DFT results

At the r2SCAN level, Al3F11 (P21/c) shows a total magnetic moment per atom of 0.00 μ_B/atom.
According to r2SCAN, As5Co8Ge3 (Pm) has a volume of 13.0 Å3/atom.